Formula	Case	Functional	Remark	Electron affinity measured from the bulk EC to the mean of the two surface vacuum levels [eV]
a free-standing (010) film of 6 cation layers cut from monoclinic (P21/c) Hf0.5Zr0.5O2	Hf and Zr in alternate planes, with 2 HCl taken up on each face per 27 Å² cell	r²SCAN+rVV10	not checked against measurements; sensitive to the arrangement of H; the k-mesh can miss a band edge	4.21